DFT results

DFT (LDA) predicts that the (0 1 0) face of SrTaF7 (#11) (10.8 Å thick film) has a calculated min. direct gap of 5.003 eV.
DFT-HSE06 gives the (010) surface of CsLiCdO2 (P-1) (11.2 Å film) a calculated min. direct gap of 2.570 eV.
DFT (LDA) gives Mo2STe3 (C2/m) a calculated min. direct gap of 0.975 eV.
HISS predicts that the (1 0 0) face of Zr2PtGe2 (#127) (6.5 Å thick film) has a calculated min. direct gap of 0.655 eV.
DFT (LDA) gives the (0 1 0) face of alumina (#15) (5.7 Å thick film) a calculated min. direct gap of 3.387 eV. Experimentally, bulk Al2O3 (hR10, R-3c) has a band gap of 8.7 eV (ceramic, >99% purity).
DFT-HSE06 gives the (11-20) surface of Hg3ZnSe2Te2 (R3m) (11.0 Å film) a calculated min. direct gap of 1.202 eV.
HSE12s gives Rb2SrSn2Se4 (C2/m) a calculated min. direct gap of 1.206 eV.
HISS predicts that the (1 0 0) face of MgAg2GeS4 (#82) (11.3 Å thick film) has a calculated min. direct gap of 3.015 eV.